Simulation summary

The Vac_Mn⁰ defect in monoclinic MnCoSb₆ (C2/m, No. 12) (32-atom simulation cell, with respect to the elemental phases) was studied in MACE-MPA-0 (machine-learned potential), where its formation energy E_f equals 1.04 eV.

A neutral Al vacancy in YSc2AlN4 (R3m) (32-atom cell, from the pure elements) was studied in DFT (LDA), where its formation energy E_f equals 8.24 eV.

Within revPBE, the Vac_O⁰ defect in quartz-type germanium dioxide (27-atom simulation cell, Ge-rich chemical potentials) (remark: doubtful: it includes the strain energy of another functional's geometry) is found to have a formation energy E_f of 0.47 eV.

Within optB88-vdW, a neutral La vacancy in LaIrIn5 (P4/mmm) (28-atom cell, from the pure elements) is found to have a formation energy E_f of 2.81 eV.

Within DFT-PBEsol, the Oᵢ⁰ defect in trigonal tantalum nitride (P3̄m1, No. 164) (36-atom simulation cell, N-rich chemical potentials) is found to have a formation energy E_f of 1.79 eV.

The Vac_N⁰ defect (site 3 of 4) in trigonal tin nitride (P31c, No. 159) (28-atom simulation cell, N-rich chemical potentials) was studied in DFT-r2SCAN (remark: doubtful: it includes the strain energy of another functional's geometry), where its formation energy E_f equals 1.54 eV.

Within MACE-MPA-0 (machine-learned potential), the Pd_Mg⁰ defect in ZrAl3-type MgPd₃ (32-atom simulation cell, Pd-rich chemical potentials) is found to have a formation energy E_f of -0.21 eV.

A neutral Ni interstitial in CoNiSi4 (R-3m) (24-atom cell, from the pure elements) was studied in SevenNet-l3i5 (machine-learned potential), where its formation energy E_f equals 0.42 eV.

Within DFT-PBE, the Vac_O⁰ defect (next to 1 Hf and 2 Zr) in orthorhombic Zr₂HfTiO₈ (Immm, No. 71) (36-atom simulation cell, with respect to the elemental phases) (remark: doubtful: it includes the strain energy of another functional's geometry) is found to have a formation energy E_f of 6.56 eV.

Within DFT-r2SCAN, the Vac_Sb⁰ defect (site 2 of 3) in tetragonal La₂MnSb₄ (P4̄m2, No. 115) (28-atom simulation cell, with respect to the elemental phases) is found to have a formation energy E_f of 1.32 eV.

A neutral Re vacancy (site 1 of 3) in Re7B3 (P63mc) (40-atom cell, Re-rich) was studied in DFT-PBE, where its formation energy E_f equals 1.52 eV.

The Vac_Se⁰ defect in trigonal W₃MoS₇Se (P3m1, No. 156) (48-atom simulation cell, with respect to the elemental phases) was studied in MACE-MPA-0 (machine-learned potential) (remark: doubtful: it includes the strain energy of another functional's geometry), where its formation energy E_f equals 1.83 eV.

Within SCAN, a neutral Ta interstitial in TaNbC (P3m1) (27-atom cell, from the pure elements) (remark: doubtful: it includes the strain energy of another functional's geometry) is found to have a formation energy E_f of 8.03 eV.

Within DFT-PBE, the Vac_Co⁰ defect in cubic cobalt monogermanide (32-atom simulation cell, Co-rich chemical potentials) is found to have a formation energy E_f of 0.57 eV.

The Vac_Sc⁰ defect (site 1 of 2) in rhombohedral Sc₂PbSnO₆ (R3, No. 146) (30-atom simulation cell, with respect to the elemental phases) was studied in rVV10 (remark: doubtful: it includes the strain energy of another functional's geometry), where its formation energy E_f equals 9.91 eV.

A neutral S vacancy (site 2 of 3) in Mo2S3Se (P3m1) (24-atom cell, from the pure elements) was studied in PBE+D3(BJ), where its formation energy E_f equals 3.43 eV.

Within PBE+D3(BJ), the Vac_O⁰ defect (site 1 of 3) in monoclinic Sn₃GeO₈ (C2/m, No. 12) (36-atom simulation cell, with respect to the elemental phases) (remark: doubtful: it includes the strain energy of another functional's geometry) is found to have a formation energy E_f of 4.18 eV.

Within DFT-PBEsol, a neutral As-on-B antisite in a sheet of BAs (32-atom cell, B-rich) is found to have a formation energy E_f of -0.64 eV.

Within DFT-PBEsol, the Vac_Al⁰ defect (site 1 of 3) in monoclinic In₂Al₃As₂Sb₃ (Cm, No. 8) (30-atom simulation cell, with respect to the elemental phases) (remark: doubtful) is found to have a formation energy E_f of 2.60 eV.

Within DFT-PBE, the Ti_Zr⁰ defect in monoclinic ZrTi₃Si₃Ge (Pm, No. 6) (32-atom simulation cell, with respect to the elemental phases) is found to have a formation energy E_f of 0.31 eV.

Within DFT (LDA), the Sc_Ga⁰ defect (site 3 of 3) in rhombohedral ScGa₃O₆ (R3, No. 146) (40-atom simulation cell, with respect to the elemental phases) (remark: doubtful: it includes the strain energy of another functional's geometry) is found to have a formation energy E_f of -4.39 eV.

Within r2SCAN+rVV10, a neutral Mo vacancy (site 1 of 3) in WMo3Se2Te6 (P3m1) (36-atom cell, from the pure elements) is found to have a formation energy E_f of 3.95 eV.

A neutral Na vacancy in Na6O2BrCl (Fm-3m) (40-atom cell, from the pure elements) was studied in DFT-r2SCAN, where its formation energy E_f equals 2.98 eV.

Within RPBE, the Mo_Cu⁰ defect (6-fold site) in rhombohedral Cu₂SnMoS₆ (R3, No. 146) (30-atom simulation cell, with respect to the elemental phases) (remark: doubtful: it includes the strain energy of another functional's geometry) is found to have a formation energy E_f of -0.84 eV.